First-principles data

- Ta$_{7}$TlTe$_{2}$ [P4/mmm, #123]: r2SCAN+rVV10 bulk modulus 68 GPa
- Cs$_{2}$S$_{2}$ [Immm, #71]: r2SCAN+rVV10 bulk modulus 15 GPa
- Ti$_{2}$V$_{3}$Tc$_{4}$ [P-3m1, #164]: DFT-r2SCAN bulk modulus 235 GPa
- Ba$_{4}$Ir$_{6}$O$_{19}$ [I23, #197]: DFT-r2SCAN bulk modulus 122 GPa
- Mg$_{2}$IrCu$_{3}$ [P6$_{3}$/mmc, #194]: DFT-r2SCAN bulk modulus 126 GPa
- Li$_{8}$MgNi [R-3m, #166]: DFT-r2SCAN bulk modulus 20 GPa
- Y$_{4}$GaZrS$_{4}$ [I4/m, #87]: DFT-PBEsol bulk modulus 100 GPa
- Ba$_{2}$Ir$_{9}$Al$_{9}$ [P4/nmm, #129]: r2SCAN+rVV10 bulk modulus 80 GPa
- Sr$_{6}$Ge$_{5}$N$_{2}$ [Pmmn, #59]: DFT-r2SCAN bulk modulus 49 GPa
- CoPS [P213]: r2SCAN+rVV10 bulk modulus 164 GPa
- LiIn$_{2}$AlSb$_{2}$Te$_{2}$ [P-42$_{1}$m, #113]: r2SCAN+rVV10 bulk modulus 37 GPa
- NaAu2In3 [Cmcm]: DFT-r2SCAN bulk modulus 60 GPa
- TaNiAl [Cmcm, #63]: DFT-r2SCAN bulk modulus 202 GPa
- Cd$_{7}$I$_{12}$ [P2/m, #10]: r2SCAN+rVV10 bulk modulus 16 GPa
- LuOF [R-3m, #166]: DFT-r2SCAN bulk modulus 160 GPa
- ZnGa$_{2}$GeN$_{4}$ [I-42m, #121]: DFT-r2SCAN bulk modulus 192 GPa
- PtGeS [Pca2$_{1}$, #29]: DFT-r2SCAN bulk modulus 147 GPa
- Rb$_{4}$Ge$_{12}$Si$_{11}$ [Pm-3n, #223]: r2SCAN+rVV10 bulk modulus 56 GPa
- Na$_{2}$Y$_{4}$SnSe$_{2}$S$_{6}$ [C2/m, #12]: DFT-r2SCAN bulk modulus 49 GPa
- CsCl-type OsSi: DFT-r2SCAN bulk modulus 320 GPa
- laitakarite (Bi$_{4}$Se$_{2}$S): r2SCAN+D4 bulk modulus 34 GPa
- Pt$_{5}$GaAs [P4/mmm, #123]: DFT-r2SCAN bulk modulus 216 GPa
- Al$_{4}$RhF$_{15}$ [R-3, #148]: DFT-r2SCAN bulk modulus 50 GPa
- TiNb$_{2}$Co$_{2}$NiSi$_{3}$ [P2$_{1}$/c, #14]: DFT-r2SCAN bulk modulus 217 GPa